Compound; Functional; Remark; Result
matlockite-type CaHBr(001)/cubic CdSe(100) interface; r2SCAN+rVV10; -; "work of separation 0.202 J/m2; minimum distance across the interface d_min 3.27 Å; potential step due to the interface dipole -0.366 eV"
Pt₃Sn(111)/SnO2-terminated BaSnO₃(001) (cubic perovskite type) interface; r2SCAN+rVV10; this method failed a lab check: a work of adhesion's change between two substrates; "work of separation 1.64 J/m2; work of adhesion (capped at twice the metal surface energy) 1.64 J/m2; wetting angle θ 92.4 degrees"